Computed values

Al(CH3CH(CH2)CH3) adsorbed on Al/Sc-terminated Al3Sc(111) precovered with 13.8 Al per nm², A = 1.16 nm²; rev-vdW-DF2 (remark: this method missed its lab check on clean surfaces); ΔE$_{f}$ (vs. Al(s), CH$_{4}$(g), H$_{2}$(g)): 2.10 eV; E$_{ads}$ − E$_{ads}$(clean surface), positive if weaker: 0.28 eV
adlayer of COD on Pt(111), 1.29 nm² cell, cod: 1,5-cyclooctadiene; optB88-vdW//rev-vdW-DF2 (remark: not checked against measurements); average chemisorption or physisorption energy per adsorbate at 0.8 per nm², negative if bound: -2.18 eV; average chemisorption or physisorption energy per adsorbate at 1.6 per nm², negative if bound: -1.98 eV; average chemisorption or physisorption energy per adsorbate at 2.3 per nm², negative if bound: -1.93 eV; average chemisorption or physisorption energy per adsorbate at 3.1 per nm², negative if bound: -1.91 eV
diamond cubic silicon (space group No. 227), C$_{\mathrm{i}}$–N$_{\mathrm{i}}$ center, charge 0, spin 1/2, about Cs symmetry, nucleus: Si with 4 Si at 2.32 to 2.36 Å, 3.42 Å from the atom with the most spin, mean of 2 alike; HSE06; Voronoi spin population of the atom: 0.036 electrons; site-projected net spin of s character (PAW sphere): 0.004 electrons; integrated p spin density inside the atomic PAW sphere: 0.014 electrons
the gas-phase dissociative ionization e⁻ + GeI3 → GeI2 + I⁺ + 2 e⁻; PBE0-D3(BJ)//ωB97X-D3(BJ) (remark: not checked against measurements); thermodynamic threshold (T = 0 K): 11.57 eV